Substitutional Te on the Se site (TeSe) (next to 2 Pd and 1 Sn) in PdSnSe4 in C2/m, no. 12 (1 in 24) was studied in vdW-DF-cx (remark: doubtful: it includes the strain energy of another functional's geometry), where its ΔE_sub equals 0.20 eV.

Within r²SCAN, substitutional Zr on the Sr site (ZrSr) in Sr4YSe5 in I4/m, no. 87 (1 in 16) is found to have a ΔE_sub of 2.85 eV.

Within HSE06, substitutional Ru on the Nb site (RuNb) in t-lanthanum niobate (1 in 8) (remark: doubtful: it includes the strain energy of another functional's geometry) is found to have a ΔE_sub of 7.93 eV.

Substitutional In on the Sb site (InSb) in YPd6Sb in P4/mmm, no. 123 (1 in 4) was studied in PET-OMat-S (machine-learned potential), where its ΔE_sub equals -0.55 eV.

Substitutional Pd on the Zn site (PdZn) in zinc telluride in P6422, no. 181 (1 in 12) was studied in SevenNet-0 (machine-learned potential), where its ΔE_sub equals 0.12 eV.

Substitutional Ga on the In site (GaIn) (site 2 of 2) in ordered In0.4Al0.6P0.2As0.8 in R3m, no. 160 (1 in 8) was studied in r²SCAN, where its ΔE_sub equals -0.29 eV.

Substitutional O on the F site (OF) (4-fold site) in Rb2KMnF6 in I4/m, no. 87 (1 in 18) was studied in r2SCAN+rVV10, where its ΔE_sub equals 2.16 eV.

Substitutional N on the O site (NO) in Ba2ScBiO6 in R-3, no. 148 (1 in 18) was studied in PBEsol, where its ΔE_sub equals 5.05 eV.

Within N12, Sr substituting for Y in M'-YTaO4 in P2/c (1 in 4) (remark: doubtful: it includes the strain energy of another functional's geometry) is found to have a ΔE_sub of 4.53 eV.

Substitutional As on the Fe site (AsFe) in Heusler MnFe2Si (1 in 16) was studied in optPBE-vdW (remark: doubtful: it includes the strain energy of another functional's geometry), where its ΔE_sub equals 2.80 eV.

Within HSE06, substitutional Br on the S site (BrS) (site 1 of 2) in Zr6B2CS3 in P-1, no. 2 (1 in 9) is found to have a ΔE_sub of 1.96 eV.

Substitutional Ca on the K site (CaK) in KAg2AlF6 in R-3, no. 148 (1 in 4) was studied in PBEsol, where its ΔE_sub equals -1.84 eV.

Au substituting for Pt (site 1 of 2) in Ti6Pt7Al16 in Fm-3m (1 in 7) was studied in MACE-MPA-0 (machine-learned potential), where its ΔE_sub equals 1.88 eV.

Within r²SCAN, substitutional Sn on the Ga site (SnGa) (site 1 of 5) in InGa5P2As4 in Pmm2, no. 25 (1 in 10) (remark: doubtful) is found to have a ΔE_sub of 1.74 eV.

Within HSE06, substitutional Mg on the Pt site (MgPt) in orthorhombic platinum silicide in Pnma, no. 62 (1 in 16) is found to have a ΔE_sub of 2.25 eV.

Substitutional Ca on the Y site (CaY) (14-fold site) in Y6AuAg5 in P2/m, no. 10 (1 in 12) was studied in r²SCAN, where its ΔE_sub equals 0.13 eV.